First-principles data

InGaZnO4 (amorphous), O atom (bonded to 1 In, 1 Ga and 1 Zn; 3.41 Å from the defect) at interstitial H (charge -1; as a hydroxyl; nearest metals Zn at 2.4 Å, Ga at 2.4 Å, Zn at 2.7 Å, In at 3.1 Å and In at 3.3 Å)
functional: HSE06 on r²SCAN geometries
remark: such values missed their lab check; a learned potential made the glass; metals trap two of the electrons, and in HSE06 such forms are almost never as stable as charge +1; includes a lasting rearrangement of the glass
quadrupole coupling C_Q of ¹⁷O: 4.08 MHz

amorphous oxide with a metal composition of In:Ga:Zn = 2:1:1, O atom (bonded to 1 In, 1 Ga and 1 Zn at 1.87 to 2.10 Å), pristine, quenched model 2
functional: r²SCAN
remark: such values missed their lab check; a learned potential made the glass
quadrupole coupling C_Q of ¹⁷O: 4.68 MHz
field-gradient asymmetry η: 0.68

amorphous indium-gallium oxide (1:1 In:Ga), O atom (bonded to 4 In; 2.76 Å from the defect) at an O vacancy (charge +2; the missing O was bonded to 3 In; nearest metals In at 1.9 Å, In at 2.3 Å, In at 2.4 Å, In at 3.1 Å and Ga at 3.2 Å)
functional: HSE06 on r²SCAN geometries
remark: such values missed their lab check; a learned potential made the glass
quadrupole coupling C_Q of ¹⁷O: 1.82 MHz

amorphous indium-gallium oxide (2:1 In:Ga), O atom (bonded to 2 In and 1 Ga; 3.77 Å from the defect) at an O vacancy holding one H (charge +1; as H on metal; the missing O was bonded to 2 In and 1 Ga; nearest metals Ga at 1.9 Å, In at 2.0 Å, In at 2.1 Å, Ga at 3.4 Å and In at 3.6 Å)
functional: HSE06 on r²SCAN geometries
remark: such values missed their lab check; a learned potential made the glass
quadrupole coupling C_Q of ¹⁷O: 5.92 MHz

Ga2O3 (amorphous), O atom (bonded to 3 Ga; 2.91 Å from the defect) at an O vacancy (charge +2; the missing O was bonded to 3 Ga; nearest metals Ga at 1.8 Å, Ga at 2.2 Å, Ga at 2.4 Å, Ga at 2.4 Å and Ga at 3.2 Å)
functional: r²SCAN
remark: such values missed their lab check; a learned potential made the glass; includes a lasting rearrangement of the glass
quadrupole coupling C_Q of ¹⁷O: 5.49 MHz
field-gradient asymmetry η: 0.14

amorphous oxide with a metal composition of In:Ga:Zn = 3:1:2, O atom (bonded to 3 In and 1 Zn; 4.00 Å from the defect) at an O vacancy (charge +2; the missing O was bonded to 2 In and 1 Ga; nearest metals In at 2.2 Å, In at 2.5 Å, Ga at 3.0 Å, Ga at 3.1 Å and In at 3.3 Å)
functional: r²SCAN
remark: such values missed their lab check; a learned potential made the glass; includes a lasting rearrangement of the glass
quadrupole coupling C_Q of ¹⁷O: 1.90 MHz
field-gradient asymmetry η: 0.73

amorphous In-Ga-Zn oxide (In:Ga:Zn = 4:2:3), O atom (bonded to 3 In and 1 Zn at 1.99 to 2.26 Å), defect-free, quenched sample 2
functional: LAK on r²SCAN geometries
remark: such values missed their lab check; a learned potential made the glass
quadrupole coupling C_Q of ¹⁷O: 2.16 MHz

amorphous oxide with a metal composition of In:Ga:Zn = 4:1:1, O atom (bonded to 3 In and 1 Ga; 2.73 Å from the defect) at an O vacancy (charge 0; the missing O was bonded to 3 In and 1 Ga; nearest metals Ga at 1.5 Å, In at 1.8 Å, In at 2.3 Å, In at 2.8 Å and In at 3.8 Å)
functional: r²SCAN
remark: such values missed their lab check; a learned potential made the glass; the sign means little, as η is near 1
quadrupole coupling C_Q of ¹⁷O: 3.05 MHz
field-gradient asymmetry η: 0.99

amorphous oxide with a metal composition of In:Ga:Zn = 2:1:2, O atom (neighbours Zn at 2.00 Å (which has 4 O), Zn at 2.03 Å (4 O), In at 2.08 Å (4 O), In at 2.20 Å (5 O); 2.93 Å from the defect) at an O vacancy (charge 0; the missing O was bonded to 2 In and 2 Zn; nearest metals Zn at 1.8 Å, In at 1.9 Å, Zn at 2.2 Å, In at 2.5 Å and In at 2.9 Å)
functional: LAK on r²SCAN geometries
remark: such values missed their lab check; a learned potential made the glass; it may ionize in a larger cell
quadrupole coupling C_Q of ¹⁷O: -2.23 MHz
field-gradient asymmetry η: 0.88